Hf3PtS4Te4 (space group P2/m), (100) plane strained biaxially by +2% / rev-vdW-DF2 / average volume per atom: 26.4 Å3/atom